{"compound": "gaseous GeH2F2", "system": "name: difluorogermane", "method": "ωB97M-V//ωB97X-D3(BJ)", "H 1s share of the orbital emptied by vertical ionization [%]": 48, "F 2p share of the orbital emptied by vertical ionization [%]": 35, "Ge 4p share of the orbital emptied by vertical ionization [%]": 14, "root-mean-square radius of the orbital emptied by vertical ionization [Å]": 1.7}
{"compound": "gaseous Pt(OAc)2⁺", "system": "doublet, cation of: bis(acetato)platinum", "method": "ωB97X-D3(BJ)", "Hirshfeld charge on the Pt atom [e]": 0.74, "Hirshfeld charge on each acetato ligand [e]": 0.13, "Hirshfeld spin population on the Pt atom": 0.74, "Hirshfeld spin population on each acetato ligand": 0.13}
{"compound": "monoclinic HfO2", "system": "V_Hf-mediated Sn_Hf diffusion, path: the lowest for long-range travel along one line, charge -4", "method": "r2SCAN", "remark": "a rival form or path lies close; not checked against measurements", "migration barrier at a hydrostatic volume change of -1.5% [eV]": 2.837, "migration barrier at a hydrostatic volume change of +1.5% [eV]": 2.875, "migration barrier at -2% biaxial strain in the (001) plane [eV]": 3.383, "migration barrier at +2% biaxial strain in the (001) plane [eV]": 2.356, "migration barrier at -1% strain under uniaxial stress along [100] [eV]": 2.960, "migration barrier at +1% strain under uniaxial stress along [100] [eV]": 2.737}
{"compound": "Bi3 In5", "space_group": "I4/mcm", "system": "at the r2SCAN equilibrium geometry", "method": "HSE06", "remark": "without dispersion, so weakly bound layers or chains may lie too far apart", "product ρλ of resistivity and mean free path (constant mean free path, along a) [×10⁻¹⁶ Ω m²]": 17.2, "product ρλ of resistivity and mean free path (constant mean free path, along c) [×10⁻¹⁶ Ω m²]": 24.0, "product ρλ of resistivity and mean free path (constant mean free path, from the conductivity's mean over directions) [×10⁻¹⁶ Ω m²]": 19.0}
{"compound": "4H-SiC", "space_group": "P63mc", "system": "N_i-H_i complex, total magnetization (μB): 1 for q = +1, 0 for q = 0", "method": "HSE06", "remark": "such energies were too low in their lab check", "vertical emission energy if radiative (electron capture at charge +1) [eV]": 2.01, "vertical photoionization energy (electron release from charge 0) [eV]": 3.01, "vertical emission energy if radiative (hole capture at charge 0) [eV]": 0.14, "vertical photoionization energy (hole release from charge +1) [eV]": 1.13}
{"compound": "alpha-quartz SiO2", "space_group": "P3221", "system": "V_O, total magnetization (μB): 0 for q = 0, 1 for q = -1", "method": "r2SCAN", "remark": "the same atoms are lower as another defect; one charge would lose its carrier to a band; from an extrapolated curve; such values missed their lab check", "relaxation energy (charge -1, from the geometry of charge 0) [eV]": 1.72, "Huang Rhys factor (charge -1, from the geometry of charge 0)": 52}
{"compound": "reaction Al(CH3)3F* + TaF4* → Al(CH3)2F* + Ta(CH3)F4* on the Al-terminated Al3Ta(110) surface", "method": "optB88-vdW//rev-vdW-DF2", "remark": "this method puts whole depositions too far uphill", "reaction energy (each species adsorbed separately) [eV]": -0.27}
{"compound": "an isolated pair of neutral F and Mg atoms", "system": "lowest electronic state found, spin-unrestricted", "method": "scalar-relativistic PBE0", "remark": "unlike r2SCAN's", "net number of unpaired spins (0.4 Å apart)": 1}
{"compound": "gas-phase bond fission of TiF(NH3) yielding Ti(NH3) + F", "method": "r2SCAN-D4//ωB97X-D3(BJ)", "remark": "not checked against measurements; a ground state's spin is unsure", "bond dissociation energy at 0 K [eV]": 6.61}
{"compound": "bare (001)-oriented C54 TiSi2 compared to amorphous SiO2 having 4.1 OH sites per square nanometer", "system": "initial uptake of HfI4 with no inhibitor, precursor partial pressure 10 Pa", "method": "transition-state theory on r2SCAN+rVV10 (no better than guessing on published processes)", "remark": "this method missed its lab check on sticking probabilities; first steps on ideal surfaces, not a film's selectivity; one patch of a glass that a learned potential made; the reference surface relaxed to a lower form; the slab has a lower form; this approach missed its lab check on selectivity; uptake on TiSi2(001) may be too high", "log10 of the uptake rate on TiSi2(001) over that on SiO2 (150 °C)": 0.0, "log10 of the uptake rate on TiSi2(001) over that on SiO2 (250 °C)": 0.0, "log10 of the uptake rate on TiSi2(001) over that on SiO2 (350 °C)": 0.0}
{"compound": "Al", "space_group": "Fm-3m", "system": "F off-centre on a vacant Al site, 108-site supercell", "method": "r2SCAN", "middle principal value of the elastic dipole tensor [eV]": 3.0, "highest principal value of the elastic dipole tensor [eV]": 3}
{"compound": "Ga2O3 in the amorphous phase", "system": "O atom (bonded to 3 Ga at 1.83 to 1.89 Å), pristine, quenched model 2", "method": "r2SCAN with semicore states", "remark": "such values missed their lab check; a learned potential made the glass", "quadrupole coupling C_Q of ¹⁷O [MHz]": 5.93}